Q: What does DFT-r2SCAN give for the Zr-Ti-Al compound Zr$_2$Ti$_{19}$Al$_{39}$ (Pmmm, No. 47)?
A: The density is 3.71 g/cm³, the energy above competing phases is 23 meV/atom, the cohesive energy is 4.47 eV/atom and the states at Fermi level is 0.37 per eV per atom.

Q: What does DFT-r2SCAN give for Ta4Si5As3 (P4mm)?
A: The density is 9.50 g/cm³, the energy above competing phases is 19 meV/atom, the cohesive energy is 5.82 eV/atom and the states at Fermi level is 0.21 per eV per atom.

Q: What does revTPSS give for Tm$_5$PdGe$_2$ (thulium palladium germanide) (Cmcm, No. 63)?
A: The density is 9.86 g/cm³ and the states at Fermi level is 0.53 per eV per atom.

Q: What does DFT-r2SCAN give for CdPt$_3$O$_6$ (cadmium platinum oxide) (Cmmm, No. 65)?
A: The density is 11.23 g/cm³, the energy above competing phases is -60 meV/atom and the cohesive energy is 4.35 eV/atom.

Q: What does DFT-r2SCAN give for Rh (C2/m, No. 12)?
A: The density is 12.22 g/cm³, the energy above competing phases is 51 meV/atom, the cohesive energy is 5.39 eV/atom and the states at Fermi level is 1.27 per eV per atom.
In experiments on Rh (Fm-3m), the cohesive energy is 133 kcal/mol (298 K). In experiments on Rh (ccp, Fm-3m), the density is 12.41 g/cm³ (293 K).

Q: What does DFT-r2SCAN give for Nb7N9 (P3121)?
A: The density is 7.05 g/cm³, the energy above competing phases is 14 meV/atom and the cohesive energy is 6.73 eV/atom.

Q: What does DFT-r2SCAN give for AcRuGe (P4/nmm)?
A: The density is 9.22 g/cm³, the energy above competing phases is -17 meV/atom, the cohesive energy is 5.22 eV/atom and the states at Fermi level is 0.72 per eV per atom.

Q: What does DFT-r2SCAN give for MgBeSiO4 (R3) (no spin)?
A: The density is 2.85 g/cm³ and the cohesive energy is 6.10 eV/atom.

Q: What does DFT-r2SCAN give for Ba3B2N4 (P212121)?
A: The density is 4.66 g/cm³, the energy above competing phases is -135 meV/atom and the cohesive energy is 5.41 eV/atom.

Q: What does r2SCAN+rVV10 give for TiZnAl$_{17}$As$_{19}$ (titanium zinc aluminum arsenide) (P1, No. 1)?
A: The density is 3.83 g/cm³, the energy above competing phases is 39 meV/atom and the cohesive energy is 3.95 eV/atom.

Task: estimate the DFT-r2SCAN result for CoGeTe (R3).
Answer: density 7.66 g/cm³, energy above competing phases 255 meV/atom, cohesive energy 3.51 eV/atom and states at Fermi level 0.50 per eV per atom

Q: What does DFT-r2SCAN give for Ba2YTaO6 (Fm-3m)?
A: The density is 7.03 g/cm³, the energy above competing phases is -84 meV/atom and the cohesive energy is 6.80 eV/atom.

Task: estimate the DFT-r2SCAN result for HfSiO (Cmcm, No. 63).
Answer: density 8.71 g/cm³, energy above competing phases 380 meV/atom, cohesive energy 6.43 eV/atom and states at Fermi level 0.16 per eV per atom

Task: estimate the r2SCAN+rVV10 result for GdHg$_7$Zn$_8$PSe$_8$S$_7$ (Cm, No. 8).
Answer: density 6.55 g/cm³, energy above competing phases 119 meV/atom and cohesive energy 2.80 eV/atom

Q: What does DFT-r2SCAN give for Zr3C (R-3m)?
A: The density is 6.28 g/cm³, the energy above competing phases is 82 meV/atom, the cohesive energy is 6.64 eV/atom and the states at Fermi level is 0.86 per eV per atom.

Q: What does DFT-r2SCAN give for MgCoAlO$_4$ (magnesium cobalt aluminum oxide) (Imma, No. 74)?
A: The density is 4.39 g/cm³, the energy above competing phases is -1 meV/atom and the cohesive energy is 5.60 eV/atom.

Task: estimate the DFT-r2SCAN result for RbRhSnO4 (P21/m).
Answer: density 5.51 g/cm³ and cohesive energy 4.54 eV/atom

Task: estimate the DFT-r2SCAN result for KMo$_{14}$Se$_4$ (potassium molybdenum selenide) (P4/mmm, No. 123).
Answer: density 8.09 g/cm³, energy above competing phases 214 meV/atom, cohesive energy 4.88 eV/atom and states at Fermi level 0.49 per eV per atom

Task: estimate the r2SCAN+rVV10 result for CuBS2 (Pna21).
Answer: density 4.11 g/cm³, energy above competing phases -20 meV/atom and cohesive energy 4.61 eV/atom

Task: estimate the DFT-r2SCAN result for GdRuO4 (C2/c).
Answer: density 7.27 g/cm³, energy above competing phases 52 meV/atom and cohesive energy 5.81 eV/atom

Q: What does DFT-r2SCAN give for the La-Cu-Al compound LaCu$_2$Al$_{10}$ (Fmmm, No. 69)?
A: The density is 4.09 g/cm³, the energy above competing phases is 40 meV/atom, the cohesive energy is 3.88 eV/atom and the states at Fermi level is 0.40 per eV per atom.

Task: estimate the r2SCAN+rVV10 result for LaRe$_3$O$_{12}$ (lanthanum rhenium oxide) (P6$_3$/m, No. 176).
Answer: density 5.62 g/cm³ and cohesive energy 6.05 eV/atom

Task: estimate the r2SCAN+rVV10 result for Y$_2$NF$_3$ (I-42d, No. 122).
Answer: density 5.09 g/cm³, energy above competing phases 66 meV/atom and cohesive energy 6.33 eV/atom

Q: What does r2SCAN+rVV10 give for the Na-Pt-Ga compound NaPtGa$_2$ (Pnma, No. 62)?
A: The density is 8.28 g/cm³, the energy above competing phases is -5 meV/atom, the cohesive energy is 3.83 eV/atom and the states at Fermi level is 0.26 per eV per atom.

Task: estimate the DFT-r2SCAN result for KCaSCl (Pnma, No. 62).
Answer: density 2.12 g/cm³ and cohesive energy 3.99 eV/atom

Q: What does DFT-r2SCAN give for Cu3Hg4Ga (P4/mmm)?
A: The density is 12.59 g/cm³, the energy above competing phases is 205 meV/atom, the cohesive energy is 1.89 eV/atom and the states at Fermi level is 0.29 per eV per atom.

Q: What does DFT-r2SCAN give for SiO$_2$ (R-3, No. 148)?
A: The density is 1.95 g/cm³, the energy above competing phases is 15 meV/atom and the cohesive energy is 6.46 eV/atom.
Experimentally, SiO2 (amorphous, fused quartz) has a density of 2200 kg/m³ (298 K). Experimentally, SiO2 (phase not stated) has a cohesive energy of 6.41 eV per atom.

Task: estimate the r2SCAN+D4 result for Zr$_3$P$_2$SeI (R3m, No. 160).
Answer: density 5.64 g/cm³, energy above competing phases 57 meV/atom and states at Fermi level 0.50 per eV per atom

Q: What does r2SCAN+rVV10 give for the Na-Sr-Bi compound NaSrBi$_6$ (Fm-3m, No. 225)?
A: The density is 9.24 g/cm³, the energy above competing phases is 58 meV/atom, the cohesive energy is 2.61 eV/atom and the states at Fermi level is 0.52 per eV per atom.

Task: estimate the r2SCAN+rVV10 result for K$_3$NaIr$_8$Zn$_4$Ge$_8$ (P4mm, No. 99).
Answer: density 9.09 g/cm³, energy above competing phases 31 meV/atom, cohesive energy 4.63 eV/atom and states at Fermi level 0.31 per eV per atom

Task: estimate the DFT-r2SCAN result for ScHf$_2$In$_2$N$_2$ (scandium hafnium indium nitride) (R-3m, No. 166).
Answer: density 9.58 g/cm³, energy above competing phases 109 meV/atom, cohesive energy 5.69 eV/atom and states at Fermi level 0.37 per eV per atom

Q: What does r2SCAN+rVV10 give for CaPbTeO$_6$ (P4$_2$nm, No. 102)?
A: The density is 6.58 g/cm³ and the cohesive energy is 4.42 eV/atom.